DFT (PBEsol) run on HfPt7 (Fm-3m, cubic) finished: formation energy = -0.5 eV/atom
r2SCAN meta-GGA run on TaZr2TiN4 (Pmm2, orthorhombic) finished: formation energy = -1.7 eV/atom
DFT (PBEsol) run on Mn2Co3Tl (Cmmm) finished: formation energy = 0.3 eV/atom
HSE06 hybrid DFT run on Ca4Zr3O10 (I4/mmm) finished: formation energy = -3.2 eV/atom
LAK run on K2Mg2Si2O7 (P-31m, trigonal) finished: formation energy = -2.9 eV/atom
DFT (PBEsol) run on TlIn4Br3I2 (C2/m, monoclinic) finished: formation energy = -0.7 eV/atom
BEEF-vdW run on PtCu2Al (P4/mmm, tetragonal) finished: formation energy = -0.5 eV/atom
r2SCAN meta-GGA run on GaAlSe3 (R32) finished: formation energy = -0.7 eV/atom
HSE06 hybrid DFT run on MgPb4S4Se (C2/m, monoclinic) finished: formation energy = -0.7 eV/atom
vdW-DF-cx run on Au6CdAg (Cmmm, orthorhombic) finished: formation energy = -0.1 eV/atom
HSE06 hybrid DFT run on defect chalcopyrite CdAl2Te4 (remark: doubtful: it includes the strain energy of another functional's geometry) finished: formation energy = -0.6 eV/atom
DFT (PBEsol) run on Hf3S (R-3c) finished: formation energy = -0.7 eV/atom
rSCAN run on MoIr7 (Fm-3m, cubic) finished: formation energy = -0.1 eV/atom
DFT (PBEsol) run on HfPtSi (Pnma, orthorhombic) finished: formation energy = -1.2 eV/atom
PET-MAD-S 1.6 (machine-learned potential) run on Hf2Pt2GeSn (R3m, rhombohedral) finished: formation energy = -1.1 eV/atom
BEEF-vdW run on Ru4NiPdAl4 (Amm2, orthorhombic) finished: formation energy = -0.4 eV/atom